When a (001)-oriented surface of Ag2Au3In (P2/m, No. 10) (12.8 Å thick film) is calculated with TM (remark: doubtful: it includes the strain energy of another functional's geometry), the specific surface energy is 1.10 J m-2.